Computed values

r2SCAN+rVV10 run on 4Hb-TaS2 finished: elastic constant C11 = 200 GPa, elastic constant C12 = 54.4 GPa, elastic constant C13 = 11.0 GPa, elastic constant C33 = 46.1 GPa, elastic constant C44 = 14.8 GPa
DFT-r2SCAN run on SrNiIn2 (space group Cmcm) finished: elastic constant C44 = 28.5 GPa, elastic constant C55 = 17.7 GPa, elastic constant C66 = 20.6 GPa
r2SCAN+rVV10 run on Al(C4O4)(OH)·3H2O (space group P-1) finished: elastic constant C11 = 29.0 GPa, elastic constant C12 = 27.5 GPa, elastic constant C13 = 35.1 GPa, elastic constant C22 = 62.0 GPa, elastic constant C23 = 32.6 GPa, elastic constant C33 = 108 GPa
r2SCAN+rVV10 run on monoclinic C6H8N2O2 (space group P21/c) finished: elastic constant C44 = 15.6 GPa, elastic constant C55 = 13.5 GPa, elastic constant C66 = 8.5 GPa, elastic constant C15 = 2.4 GPa, elastic constant C25 = 1.7 GPa, elastic constant C35 = 7.9 GPa
DFT-r2SCAN run on monoclinic CaMg3Zn (space group P21/m) finished: elastic constant C44 = 40.8 GPa, elastic constant C55 = 26.1 GPa, elastic constant C66 = 32.9 GPa, elastic constant C15 = 3.9 GPa, elastic constant C25 = -3.9 GPa, elastic constant C35 = -1.8 GPa
DFT-r2SCAN run on InAl2CrS6 (space group C2/c) finished: elastic constant C44 = 47.2 GPa, elastic constant C55 = 40.8 GPa, elastic constant C66 = 35.7 GPa, elastic constant C15 = 4.1 GPa, elastic constant C25 = 9.6 GPa, elastic constant C35 = -9.4 GPa
DFT-r2SCAN run on triclinic Ag2CuAsO4 (space group P1) finished: elastic constant C24 = -3.4 GPa, elastic constant C25 = -15.4 GPa, elastic constant C26 = -2.7 GPa, elastic constant C34 = -10.5 GPa, elastic constant C35 = -14.5 GPa, elastic constant C36 = 8.8 GPa
DFT-r2SCAN run on orthorhombic Nb6W5Mo (space group Immm) finished: elastic constant C44 = 61.0 GPa, elastic constant C55 = 110 GPa, elastic constant C66 = 60.7 GPa
DFT-r2SCAN run on monoclinic YTiO3F (space group C2/m) finished: elastic constant C11 = 163 GPa, elastic constant C12 = 78.8 GPa, elastic constant C13 = 69.5 GPa, elastic constant C22 = 223 GPa, elastic constant C23 = 54.3 GPa, elastic constant C33 = 145 GPa
DFT-r2SCAN run on alpha-CuMoO4 (space group P-1) finished: elastic constant C24 = -10.6 GPa, elastic constant C25 = 0.2 GPa, elastic constant C26 = 3.5 GPa, elastic constant C34 = 2.4 GPa, elastic constant C35 = -0.5 GPa, elastic constant C36 = 0.0 GPa
DFT-r2SCAN run on monoclinic Y6SbAs2P3 (space group C2/m) finished: elastic constant C11 = 181 GPa, elastic constant C12 = 30.7 GPa, elastic constant C13 = 32.9 GPa, elastic constant C22 = 150 GPa, elastic constant C23 = 63.2 GPa, elastic constant C33 = 150 GPa
DFT-r2SCAN run on tetragonal Ca4AgAu3 (space group I4/mmm) finished: elastic constant C11 = 81.0 GPa, elastic constant C12 = 33.7 GPa, elastic constant C13 = 40.2 GPa, elastic constant C33 = 75.0 GPa, elastic constant C44 = 22.0 GPa, elastic constant C66 = 17.8 GPa